First-principles data

## vanadium molybdenum silicide VMo₂Si₆ (C222, no. 21)
r2SCAN results
magnetic moment per atom: 0.00 μ_B/atom

## Cu₃Au₄Ga intermetallic (Cmmm, no. 65)
r2SCAN results
imaginary part of the interband dielectric function at 0.5 eV: 87
imaginary part of the interband dielectric function at 0.75 eV: 45
imaginary part of the interband dielectric function at 1 eV: 50
imaginary part of the interband dielectric function at 1.25 eV: 34
imaginary part of the interband dielectric function at 1.5 eV: 20
imaginary part of the interband dielectric function at 2 eV: 13

## thallium indium protactinium fluoride Tl₂InPaF₈ (I-4m2, no. 119)
r2SCAN results
in-plane (ab) hole effective mass: 3.8 m_e
m_h* (∥ c): 34 m_e

## V₂AsN (P6₃/mmc, no. 194)
r2SCAN results
reflectance at 450 nm: 50 %
reflectance at 550 nm: 59 %
reflectance at 633 nm: 57 %
reflectance at 650 nm: 57 %

## scandium plutonium chloride ScPuCl₅ (C2/c, no. 15)
r²SCAN+rVV10 results
distance between the nearest scandium and chlorine atoms: 2.42 angstrom
distance between the nearest plutonium and chlorine atoms: 2.84 angstrom

## K-phase YSiO₂N (C2/c, no. 15)
r2SCAN results
mean net atomic charge of Y from Bader analysis: 2.27 e
mean net atomic charge of Si from Bader analysis: 3.26 e
mean net atomic charge of O from Bader analysis: -1.61 e
mean net atomic charge of N from Bader analysis: -2.31 e

## ScCsGe₂Br₈ (P-3, no. 147)
r²SCAN+rVV10 results
mean net atomic charge of Cs from Bader analysis: 0.87 e
mean net atomic charge of Sc from Bader analysis: 1.91 e
mean net atomic charge of Ge from Bader analysis: 1.01 e
mean net atomic charge of Br from Bader analysis: -0.60 e

## La6SbP2S3 (C2/m)
r²SCAN+rVV10 results
elastic stiffness constant C11: 169 GPa
elastic stiffness constant C12: 27.5 GPa
elastic stiffness constant C13: 30.6 GPa
elastic stiffness constant C22: 134 GPa
elastic stiffness constant C23: 71.6 GPa
elastic stiffness constant C33: 127 GPa

## ordered LaZn₂Sn₀.₅Ge₁.₅ (P-4m2, no. 115)
r2SCAN results
g(E_F): 0.31 per eV per atom

## Sc4O4S3 (Amm2)
r2SCAN results
electron effective mass along the a axis: 0.14 m_e
electron mass parallel to the b-axis: 2.1 m_e
electron mass parallel to the c-axis: 42 m_e

## thallium manganese bromide Tl₆MnBr₈ (Fm-3m, no. 225)
r²SCAN+U+rVV10 results
distance between the nearest manganese and bromine atoms: 2.73 angstrom
distance between the nearest thallium and bromine atoms: 3.26 angstrom

## Y5Co2Ir (I4/mcm)
r2SCAN results
mean net atomic charge of Y from Bader analysis: 1.37 e
mean net atomic charge of Co from Bader analysis: -1.84 e
mean net atomic charge of Ir from Bader analysis: -3.18 e

## francium potassium telluride Fr₃KTe₂ (P-4m2, no. 115)
r²SCAN+rVV10 shifted to the HSE06 gap results
n_∞: 1.96
high-frequency dielectric constant: 3.85
refractive index n (λ = 589 nm): 2.11
optical anisotropy Δn in the long-wavelength limit: 0.002
birefringence (λ = 589 nm): 0.004
direct optical absorption onset E_onset at 1 μm⁻¹: 2.69 eV

## barium copper thorium telluride Ba₂Cu₂ThTe₅ (C2/m, no. 12)
HSE06 results
calculated energy band gap: 0.71 eV

## Ni₃SbP₄O₁₆ (Pm, no. 6)
r²SCAN+U results
bulk modulus divided by modulus of rigidity: 1.26
v_l: 5.67 km s⁻¹
transverse speed of sound: 3.52 km s⁻¹
mean acoustic wave velocity: 3.88 km s⁻¹
characteristic Debye temperature Θ: 518 K
minimum lattice thermal conductivity: 1.4 W m⁻¹ K⁻¹

## C₃₂H₂₀Cu₂Mo₄N₄O₁₇ (P-1, no. 2)
r²SCAN+rVV10 results
magnetic polarization J: 0.028 T